* bare monoclinic HfO2(-111), surface Hf atom (bonded to 6 O, and to C of the adsorbate; 0.8 Å below the adsorbate-free surface's top heavy atom) beside intact adsorbed AlMe3, coverage 0.76 per nm²: PBEsol ΔSCF on r2SCAN+rVV10 geometries (remark: its lab check passed, but had no case like this; its calibration, in a metal, may not carry over; less sure for a transition metal in a compound) Hf 4f7/2 core-level binding energy (CLBE, from the surface's pre-adsorption vacuum level, aligned to one measured peak) 21.25 eV